Within HSE06 hybrid DFT, orthorhombic PtSiS in Pca21 is found to have a calculated smallest direct gap of 2.465 eV and a hole mass (harmonic mean over directions) of 0.369 m_e.
Within DFT-LDA, substitutional iron on the copper site (site 1 of 5) in trigonal Cu5Ni2Co3 in P3m1 (Fe doping level: 20%) (remark: doubtful) is found to have a density of states within about 0.4 eV of the Fermi level of 0.885 states/eV per atom, a spin polarisation near the Fermi level of -22.01 %, a net spin moment of the cell of 1.999 μB and a largest spin moment on one atom of 2.336 μB.
Within r2SCAN meta-GGA, substitutional indium on the palladium site (13-fold site) in tetragonal Pd4Rh2La2B in P4/mmm (1-in-16 replacement) is found to have a substitution energy of 0.9 eV.
Substitutional iodine on the tellurium site in trigonal Bi4Pt3Te2 in P31m (1-in-6 replacement) was studied in r2SCAN+SOC, where its density of states within about 0.4 eV of the Fermi level equals 0.396 states/eV per atom.